{"compound": "rock-salt PbS", "system": "substitutional B on the Pb site", "method": "hybrid DFT (HSE06)", "distance from the B atom to its nearest neighbour, S (charge +1) [Å]": 1.82, "displacement of the B atom from the lattice site (charge +1) [Å]": 1.41}
{"compound": "Ge4SeS3", "space_group": "P-1", "system": "interstitial B, an ordered alloy", "method": "DD-RSH-CAM", "remark": "this charge state isn't settled", "distance from the B atom to its nearest neighbour, S (charge +3) [Å]": 1.91, "distance from the B atom to its nearest neighbour, S (charge +1) [Å]": 1.90, "distance from the B atom to its nearest neighbour, S (charge -1) [Å]": 1.91, "distance from the B atom to its nearest neighbour, S (charge -2) [Å]": 1.80, "distance from the B atom to its nearest neighbour, S (charge -3) [Å]": 1.82}